Relaxed structures from a DFT study of Mo on Pt's site at the 1/2⟨110⟩ 60° dislocation in Pt (Fm-3m)

They can include metastable forms and reference structures, such as a clean host or a free molecule. Learned potentials proposed many of the starting structures, and made any amorphous part.

The defect in the dipole's cell (MoPt629), relaxed in PBEsol with the first 429 atoms held:
630
Lattice="42.2779 0 -0.6929 1.1936 27.1104 0.6847 0 0 8.3149" pbc="T T T"
Pt 24.826 0.915 -0.37
Pt 19.886 1.14 -0.294
Pt 26.504 3.087 -0.287
Pt 14.929 1.365 -0.198
Pt 28.166 5.28 -0.194
Pt 23.306 5.441 -0.23
Pt 25.012 7.633 -0.173
Pt 39.349 7.726 -0.17
Pt 31.406 2.979 -0.138
Pt 41.211 3.319 -0.053
Pt 33.006 5.25 -0.098
Pt 37.839 5.403 -0.083
Pt 29.799 7.508 -0.136
Pt 34.577 7.553 -0.115
Pt 26.667 9.852 -0.117
Pt 36.293 3.096 -0.031
Pt 23.578 12.271 -0.046
Pt 20.491 14.74 0.061
Pt 22.11 16.962 0.119
Pt 6.497 8.136 0.16
Pt 23.827 19.183 0.162
Pt 19.104 19.406 0.208
Pt 20.867 21.591 0.25
Pt 3.283 10.302 0.276
Pt 22.611 23.738 0.27
Pt 24.325 25.874 0.278
Pt 1.832 7.935 0.397
Pt 19.376 26.111 0.375
Pt 3.902 3.552 0.641
Pt 0.425 5.613 0.55
Pt 2.385 1.282 0.67
Pt 5.384 5.79 0.67
Pt 7.409 1.505 0.841
Pt 27.291 0.828 1.023
Pt 22.359 1.022 1.047
Pt 17.409 1.259 1.143
Pt 24.053 3.176 1.091
Pt 12.444 1.446 1.191
Pt 28.954 3.017 1.151
Pt 19.124 3.394 1.151
Pt 9.064 3.68 1.159
Pt 30.59 5.237 1.244
Pt 25.738 5.352 1.16
Pt 20.866 5.542 1.173
Pt 15.929 5.752 1.247
Pt 27.405 7.556 1.227
Pt 22.625 7.728 1.214
Pt 41.734 7.829 1.162
Pt 33.849 3.011 1.324
Pt 14.135 3.605 1.255
Pt 35.419 5.313 1.308
Pt 40.266 5.507 1.277
Pt 10.762 5.854 1.346
Pt 32.19 7.507 1.269
Pt 36.963 7.631 1.253
Pt 17.899 7.949 1.26
Pt 13.284 8.148 1.343
Pt 29.034 9.793 1.27
Pt 24.306 9.941 1.27
Pt 19.616 10.17 1.302
Pt 25.925 12.167 1.324
Pt 42.171 1.156 1.377
Pt 38.747 3.204 1.353
Pt 8.763 8.133 1.436
Pt 14.958 10.408 1.369
Pt 21.236 12.392 1.36
Pt 16.558 12.638 1.411
Pt 22.828 14.614 1.423
Pt 2.049 26.11 1.411
Pt 7.009 26.345 1.436
Pt 10.299 10.499 1.458
Pt 11.866 12.784 1.473
Pt 18.149 14.861 1.467
Pt 13.451 15.044 1.499
Pt 8.742 15.061 1.545
Pt 19.773 17.083 1.526
Pt 15.062 17.283 1.539
Pt 10.327 17.362 1.539
Pt 7.154 19.589 1.536
Pt 3.893 21.74 1.505
Pt 8.726 21.892 1.52
Pt 5.439 24.047 1.453
Pt 5.625 10.413 1.583
Pt 7.17 12.741 1.56
Pt 4.032 14.919 1.631
Pt 5.595 17.263 1.58
Pt 21.477 19.298 1.577
Pt 16.719 19.502 1.596
Pt 11.931 19.631 1.558
Pt 23.322 21.483 1.603
Pt 13.566 21.857 1.617
Pt 25.098 23.625 1.606
Pt 10.327 24.161 1.561
Pt 4.186 8.041 1.68
Pt 0.937 10.184 1.742
Pt 2.468 12.557 1.679
Pt 18.426 21.693 1.653
Pt 20.14 23.853 1.695
Pt 15.229 24.049 1.711
Pt 21.849 25.993 1.715
Pt 11.971 26.372 1.709
Pt 16.908 26.219 1.792
Pt 2.878 5.714 1.933
Pt 1.406 3.435 2.005
Pt 4.893 1.414 2.082
Pt 6.46 3.672 2.175
Pt 24.826 0.915 2.402
Pt 19.886 1.14 2.478
Pt 9.943 1.492 2.474
Pt 26.504 3.087 2.484
Pt 21.594 3.28 2.498
Pt 23.306 5.441 2.541
Pt 14.929 1.365 2.573
Pt 31.406 2.979 2.634
Pt 16.637 3.508 2.587
Pt 28.166 5.28 2.577
Pt 18.411 5.65 2.59
Pt 8.079 5.824 2.644
Pt 29.799 7.508 2.636
Pt 25.012 7.633 2.599
Pt 39.349 7.726 2.602
Pt 20.252 7.835 2.617
Pt 36.293 3.096 2.741
Pt 41.211 3.319 2.719
Pt 11.615 3.668 2.662
Pt 33.006 5.25 2.674
Pt 37.839 5.403 2.688
Pt 13.394 5.828 2.683
Pt 34.577 7.553 2.657
Pt 15.576 8.061 2.684
Pt 26.667 9.852 2.654
Pt 21.955 10.049 2.667
Pt 17.285 10.295 2.717
Pt 23.578 12.271 2.726
Pt 11.017 8.177 2.773
Pt 12.629 10.482 2.798
Pt 18.898 12.518 2.77
Pt 14.214 12.732 2.826
Pt 20.491 14.74 2.833
Pt 2.986 23.939 2.84
Pt 4.534 26.236 2.789
Pt 6.497 8.136 2.932
Pt 7.97 10.47 2.898
Pt 9.519 12.784 2.899
Pt 15.803 14.967 2.87
Pt 11.096 15.078 2.904
Pt 22.11 16.962 2.891
Pt 17.423 17.193 2.923
Pt 7.96 17.331 2.938
Pt 12.695 17.344 2.923
Pt 23.827 19.183 2.934
Pt 4.767 19.512 2.939
Pt 9.541 19.634 2.925
Pt 6.312 21.83 2.886
Pt 11.142 21.902 2.95
Pt 7.883 24.131 2.87
Pt 9.486 26.403 2.935
Pt 3.283 10.302 3.048
Pt 4.817 12.664 3.001
Pt 6.387 15.004 2.968
Pt 19.104 19.406 2.98
Pt 14.325 19.58 2.967
Pt 20.867 21.591 3.021
Pt 15.994 21.783 3.035
Pt 22.611 23.738 3.042
Pt 12.779 24.121 3.044
Pt 24.325 25.874 3.05
Pt 17.681 23.958 3.103
Pt 19.376 26.111 3.147
Pt 1.832 7.935 3.169
Pt 14.443 26.308 3.173
Pt 0.425 5.613 3.322
Pt 2.385 1.282 3.441
Pt 3.902 3.552 3.412
Pt 5.385 5.79 3.442
Pt 7.409 1.505 3.613
Pt 27.291 0.828 3.794
Pt 22.359 1.022 3.818
Pt 17.409 1.259 3.915
Pt 28.954 3.017 3.923
Pt 24.053 3.176 3.863
Pt 19.124 3.394 3.923
Pt 9.064 3.68 3.931
Pt 25.738 5.352 3.931
Pt 20.866 5.543 3.944
Pt 41.734 7.829 3.933
Pt 12.444 1.446 3.963
Pt 14.135 3.605 4.027
Pt 30.59 5.237 4.016
Pt 40.266 5.507 4.048
Pt 15.929 5.752 4.018
Pt 32.19 7.507 4.04
Pt 27.405 7.556 3.998
Pt 36.963 7.631 4.025
Pt 22.625 7.728 3.986
Pt 17.9 7.949 4.032
Pt 29.034 9.793 4.042
Pt 24.306 9.941 4.042
Pt 42.171 1.156 4.149
Pt 33.849 3.011 4.096
Pt 38.747 3.204 4.125
Pt 35.419 5.313 4.079
Pt 10.763 5.854 4.118
Pt 13.284 8.148 4.114
Pt 19.616 10.17 4.074
Pt 14.958 10.408 4.14
Pt 25.925 12.167 4.095
Pt 21.236 12.392 4.132
Pt 8.763 8.133 4.208
Pt 10.299 10.499 4.23
Pt 16.558 12.638 4.183
Pt 11.866 12.784 4.245
Pt 22.828 14.614 4.195
Pt 18.149 14.861 4.239
Pt 5.439 24.047 4.225
Pt 2.049 26.11 4.182
Pt 7.009 26.345 4.208
Pt 7.17 12.741 4.331
Pt 13.451 15.044 4.271
Pt 8.742 15.061 4.316
Pt 19.773 17.083 4.298
Pt 15.062 17.283 4.311
Pt 10.327 17.362 4.311
Pt 21.477 19.298 4.349
Pt 7.153 19.589 4.308
Pt 11.931 19.631 4.33
Pt 3.893 21.74 4.277
Pt 8.726 21.892 4.292
Pt 10.327 24.161 4.332
Pt 5.625 10.413 4.355
Pt 2.468 12.557 4.45
Pt 4.032 14.919 4.403
Pt 5.595 17.263 4.352
Pt 16.719 19.502 4.367
Pt 23.322 21.483 4.375
Pt 18.426 21.693 4.425
Pt 13.566 21.857 4.389
Pt 25.097 23.625 4.377
Pt 4.186 8.041 4.452
Pt 0.937 10.184 4.514
Pt 20.14 23.853 4.467
Pt 15.229 24.049 4.482
Pt 21.849 25.992 4.487
Pt 11.971 26.372 4.48
Pt 16.908 26.219 4.564
Pt 2.878 5.714 4.705
Pt 1.406 3.435 4.777
Pt 4.894 1.414 4.854
Pt 6.46 3.672 4.947
Pt 24.826 0.915 5.174
Pt 19.886 1.14 5.25
Pt 9.943 1.492 5.246
Pt 14.929 1.365 5.345
Pt 26.504 3.087 5.256
Pt 21.594 3.28 5.27
Pt 28.166 5.28 5.349
Pt 23.306 5.441 5.313
Pt 31.406 2.979 5.406
Pt 16.638 3.508 5.359
Pt 11.615 3.668 5.433
Pt 33.006 5.25 5.445
Pt 18.412 5.65 5.362
Pt 8.079 5.824 5.416
Pt 29.799 7.508 5.408
Pt 25.012 7.633 5.37
Pt 34.577 7.553 5.428
Pt 39.349 7.726 5.373
Pt 20.252 7.835 5.389
Pt 26.667 9.852 5.426
Pt 21.955 10.049 5.439
Pt 36.293 3.096 5.513
Pt 41.211 3.319 5.491
Pt 37.839 5.403 5.46
Pt 13.394 5.828 5.455
Pt 15.576 8.061 5.456
Pt 11.017 8.177 5.545
Pt 17.285 10.295 5.489
Pt 23.578 12.271 5.498
Pt 18.898 12.518 5.542
Pt 12.629 10.482 5.569
Pt 14.214 12.732 5.597
Pt 20.491 14.74 5.604
Pt 15.803 14.967 5.641
Pt 2.986 23.939 5.612
Pt 7.883 24.131 5.642
Pt 4.534 26.236 5.56
Pt 6.497 8.136 5.703
Pt 7.97 10.47 5.67
Pt 9.519 12.784 5.67
Pt 6.387 15.004 5.739
Pt 11.096 15.078 5.675
Pt 22.11 16.962 5.663
Pt 17.423 17.193 5.695
Pt 7.96 17.331 5.71
Pt 12.695 17.344 5.695
Pt 23.827 19.183 5.705
Pt 4.767 19.512 5.711
Pt 9.541 19.634 5.697
Pt 14.325 19.58 5.739
Pt 6.312 21.83 5.658
Pt 11.142 21.902 5.722
Pt 9.486 26.403 5.706
Pt 3.283 10.302 5.819
Pt 4.817 12.664 5.772
Pt 19.104 19.406 5.751
Pt 20.867 21.591 5.793
Pt 15.994 21.783 5.807
Pt 22.61 23.738 5.813
Pt 12.779 24.121 5.815
Pt 24.325 25.874 5.822
Pt 1.832 7.935 5.94
Pt 17.68 23.958 5.875
Pt 19.376 26.111 5.919
Pt 14.443 26.308 5.944
Pt 0.425 5.613 6.093
Pt 2.385 1.282 6.213
Pt 3.902 3.552 6.184
Pt 5.385 5.79 6.213
Pt 7.409 1.505 6.384
Pt 27.291 0.828 6.566
Pt 22.359 1.022 6.59
Pt 24.053 3.176 6.634
Pt 17.409 1.259 6.687
Pt 12.444 1.446 6.735
Pt 28.954 3.017 6.695
Pt 19.124 3.394 6.695
Pt 9.064 3.68 6.702
Pt 25.738 5.352 6.703
Pt 20.866 5.543 6.716
Pt 41.734 7.829 6.705
Pt 14.135 3.605 6.798
Pt 30.59 5.237 6.788
Pt 40.266 5.507 6.82
Pt 15.929 5.752 6.79
Pt 32.19 7.507 6.812
Pt 27.405 7.556 6.77
Pt 36.963 7.631 6.797
Pt 22.625 7.728 6.758
Pt 17.9 7.949 6.803
Pt 29.034 9.793 6.814
Pt 24.306 9.941 6.814
Pt 19.616 10.17 6.846
Pt 42.171 1.156 6.921
Pt 33.849 3.011 6.867
Pt 38.747 3.204 6.897
Pt 35.419 5.313 6.851
Pt 10.762 5.854 6.889
Pt 13.284 8.148 6.886
Pt 14.958 10.408 6.912
Pt 25.925 12.167 6.867
Pt 21.236 12.392 6.904
Pt 8.763 8.133 6.98
Pt 10.299 10.499 7.002
Pt 16.558 12.638 6.954
Pt 11.866 12.784 7.017
Pt 22.828 14.614 6.966
Pt 18.149 14.861 7.011
Pt 13.451 15.044 7.042
Pt 3.893 21.74 7.048
Pt 5.439 24.047 6.996
Pt 2.049 26.11 6.954
Pt 7.009 26.345 6.979
Pt 5.625 10.413 7.126
Pt 7.17 12.741 7.103
Pt 8.742 15.061 7.088
Pt 19.773 17.083 7.07
Pt 5.595 17.263 7.123
Pt 15.062 17.283 7.083
Pt 10.327 17.362 7.083
Pt 21.477 19.298 7.12
Pt 16.719 19.502 7.139
Pt 7.153 19.589 7.08
Pt 11.931 19.631 7.101
Pt 23.322 21.483 7.147
Pt 8.726 21.892 7.063
Pt 25.097 23.625 7.149
Pt 10.327 24.161 7.104
Pt 4.186 8.041 7.224
Pt 2.468 12.557 7.222
Pt 4.032 14.919 7.174
Pt 18.426 21.693 7.196
Pt 13.566 21.857 7.16
Pt 20.14 23.853 7.239
Pt 0.937 10.184 7.286
Pt 15.229 24.049 7.254
Pt 21.849 25.992 7.259
Pt 16.908 26.219 7.336
Pt 11.971 26.372 7.252
Pt 1.406 3.435 7.549
Pt 2.878 5.714 7.477
Pt 4.893 1.414 7.625
Pt 6.46 3.672 7.718
Pt 9.943 1.492 8.018
Pt 21.594 3.28 8.042
Pt 16.637 3.508 8.131
Pt 18.411 5.65 8.134
Pt 11.615 3.668 8.205
Pt 8.079 5.824 8.187
Pt 13.393 5.828 8.227
Pt 20.252 7.835 8.16
Pt 15.576 8.061 8.227
Pt 21.955 10.049 8.211
Pt 11.017 8.177 8.317
Pt 17.285 10.295 8.261
Pt 12.629 10.482 8.341
Pt 18.898 12.518 8.314
Pt 4.533 26.236 8.332
Pt 7.97 10.47 8.442
Pt 14.214 12.732 8.369
Pt 9.519 12.784 8.442
Pt 15.803 14.967 8.413
Pt 11.096 15.078 8.447
Pt 6.312 21.83 8.429
Pt 2.986 23.939 8.384
Pt 7.883 24.131 8.414
Pt 4.817 12.664 8.544
Pt 6.387 15.004 8.511
Pt 17.423 17.193 8.467
Pt 7.96 17.331 8.482
Pt 12.695 17.344 8.467
Pt 4.767 19.512 8.483
Pt 9.541 19.634 8.468
Pt 14.325 19.58 8.511
Pt 11.142 21.902 8.493
Pt 9.485 26.403 8.478
Pt 15.994 21.783 8.578
Pt 17.68 23.958 8.647
Pt 12.779 24.121 8.587
Pt 14.443 26.308 8.716
Pt 29.76 0.767 -0.287
Pt 40.86 10.074 -0.264
Pt 42.397 12.443 -0.333
Pt 39.257 14.588 -0.254
Pt 36.134 9.885 -0.16
Pt 37.695 12.233 -0.208
Pt 31.405 9.776 -0.117
Pt 28.276 12.092 -0.077
Pt 32.989 12.083 -0.124
Pt 29.861 14.349 -0.054
Pt 34.558 14.423 -0.138
Pt 34.725 0.798 -0.012
Pt 39.687 1.034 0.013
Pt 25.168 14.495 0.01
Pt 31.424 16.634 -0.037
Pt 32.979 18.981 -0.047
Pt 26.765 16.727 0.052
Pt 28.435 18.989 0.078
Pt 31.036 21.273 0.072
Pt 25.815 21.386 0.176
Pt 27.608 23.529 0.168
Pt 29.294 25.687 0.233
Pt 32.686 23.464 0.263
Pt 34.323 25.642 0.576
Pt 36.347 21.381 0.734
Pt 37.841 23.597 0.787
Pt 42.8 23.823 0.784
Pt 39.354 25.864 0.756
Pt 41.31 21.526 0.881
Pt 39.904 19.204 1.037
Pt 40.048 12.328 1.117
Pt 41.604 14.701 1.066
Pt 38.437 16.848 1.147
Pt 38.499 9.965 1.179
Pt 35.345 12.149 1.224
Pt 36.908 14.489 1.194
Pt 35.24 19.027 1.205
Pt 32.246 0.742 1.258
Pt 33.771 9.814 1.254
Pt 30.634 12.059 1.289
Pt 32.208 14.354 1.293
Pt 33.751 16.671 1.3
Pt 37.202 0.908 1.407
Pt 27.513 14.402 1.366
Pt 29.092 16.654 1.394
Pt 30.693 18.956 1.423
Pt 24.438 16.837 1.475
Pt 26.144 19.073 1.508
Pt 28.37 21.31 1.508
Pt 30.136 23.465 1.531
Pt 2.385 19.418 1.589
Pt 33.671 21.316 1.551
Pt 26.807 25.768 1.621
Pt 0.87 17.068 1.686
Pt 31.789 25.654 1.723
Pt 35.275 23.488 2.01
Pt 36.846 25.733 2.116
Pt 41.841 25.985 2.126
Pt 40.328 23.703 2.195
Pt 42.293 19.311 2.342
Pt 38.851 21.422 2.268
Pt 42.397 12.441 2.438
Pt 29.76 0.769 2.487
Pt 40.859 10.073 2.509
Pt 39.252 14.584 2.517
Pt 40.788 16.957 2.453
Pt 37.527 19.102 2.526
Pt 36.133 9.88 2.612
Pt 32.99 12.082 2.648
Pt 37.7 12.206 2.564
Pt 34.558 14.406 2.634
Pt 36.094 16.74 2.612
Pt 31.404 9.778 2.654
Pt 28.278 12.092 2.694
Pt 29.859 14.351 2.719
Pt 31.418 16.637 2.732
Pt 32.973 19 2.733
Pt 34.726 0.799 2.76
Pt 39.686 1.033 2.784
Pt 25.168 14.495 2.781
Pt 26.764 16.724 2.823
Pt 31.002 21.278 2.843
Pt 28.419 18.99 2.853
Pt 25.811 21.383 2.947
Pt 1.469 21.638 2.918
Pt 27.606 23.528 2.938
Pt 3.23 17.173 3.011
Pt 32.677 23.47 3.035
Pt 29.292 25.688 3.005
Pt 1.677 14.813 3.078
Pt 34.325 25.647 3.349
Pt 36.333 21.358 3.499
Pt 39.352 25.86 3.528
Pt 41.306 21.523 3.649
Pt 37.832 23.589 3.56
Pt 42.797 23.82 3.557
Pt 41.604 14.701 3.835
Pt 39.897 19.204 3.797
Pt 40.048 12.328 3.89
Pt 38.435 16.845 3.924
Pt 32.247 0.739 4.031
Pt 33.771 9.814 4.027
Pt 38.499 9.965 3.958
Pt 35.344 12.147 3.998
Pt 36.907 14.487 3.967
Pt 30.633 12.059 4.061
Pt 27.512 14.402 4.138
Pt 32.208 14.356 4.066
Pt 33.744 16.675 4.058
Pt 35.213 19.023 4.067
Pt 37.201 0.908 4.178
Pt 29.093 16.653 4.167
Pt 24.439 16.837 4.247
Pt 30.702 18.952 4.176
Pt 26.144 19.074 4.284
Pt 28.352 21.31 4.282
Pt 33.648 21.323 4.314
Pt 30.131 23.466 4.305
Pt 2.385 19.417 4.365
Pt 26.807 25.768 4.392
Pt 0.868 17.068 4.458
Pt 31.789 25.651 4.493
Pt 35.279 23.475 4.781
Pt 36.848 25.729 4.889
Pt 41.84 25.984 4.896
Pt 38.838 21.418 5.04
Pt 40.316 23.699 4.967
Pt 42.273 19.313 5.112
Pt 42.397 12.443 5.21
Pt 40.79 16.96 5.222
Pt 29.762 0.766 5.259
Pt 40.86 10.074 5.281
Pt 37.695 12.232 5.335
Pt 39.257 14.587 5.286
Pt 37.518 19.104 5.308
Pt 31.404 9.776 5.425
Pt 36.134 9.884 5.385
Pt 32.988 12.083 5.42
Pt 34.557 14.42 5.407
Pt 36.077 16.783 5.402
Pt 34.725 0.796 5.532
Pt 28.276 12.091 5.465
Pt 29.861 14.348 5.491
Pt 31.424 16.637 5.504
Pt 32.981 19.016 5.541
Pt 39.687 1.034 5.555
Pt 25.169 14.496 5.553
Pt 26.766 16.728 5.595
Pt 28.439 18.99 5.622
Pt 30.982 21.275 5.613
Pt 25.809 21.385 5.719
Pt 1.464 21.636 5.69
Pt 27.606 23.528 5.711
Pt 1.677 14.814 5.849
Pt 3.23 17.172 5.783
Pt 32.685 23.454 5.812
Pt 29.293 25.686 5.777
Pt 34.326 25.638 6.12
Pt 36.281 21.296 6.273
Pt 37.828 23.581 6.336
Pt 42.796 23.822 6.326
Pt 39.357 25.867 6.299
Pt 41.302 21.527 6.419
Pt 41.604 14.703 6.608
Pt 39.892 19.207 6.572
Pt 38.497 9.974 6.726
Pt 40.047 12.331 6.661
Pt 36.906 14.503 6.739
Pt 38.452 16.841 6.692
Pt 32.247 0.738 6.801
Pt 33.771 9.814 6.798
Pt 30.629 12.05 6.832
Pt 35.342 12.153 6.769
Pt 32.207 14.35 6.837
Pt 33.755 16.705 6.833
Mo 35.253 18.951 6.796
Pt 27.513 14.403 6.909
Pt 29.095 16.653 6.938
Pt 37.201 0.908 6.951
Pt 24.44 16.838 7.018
Pt 30.702 18.954 6.96
Pt 26.147 19.075 7.053
Pt 2.38 19.417 7.135
Pt 28.358 21.309 7.055
Pt 33.673 21.266 7.09
Pt 30.134 23.461 7.078
Pt 0.868 17.07 7.23
Pt 26.808 25.768 7.164
Pt 31.792 25.645 7.263
Pt 35.273 23.473 7.544
Pt 40.328 23.708 7.737
Pt 36.845 25.729 7.658
Pt 41.843 25.987 7.669
Pt 38.86 21.432 7.812
Pt 42.273 19.314 7.884
Pt 40.793 16.959 7.999
Pt 37.525 19.125 8.046
Pt 36.089 16.797 8.14
Pt 1.464 21.637 8.46
Pt 1.677 14.814 8.621
Pt 3.23 17.173 8.554
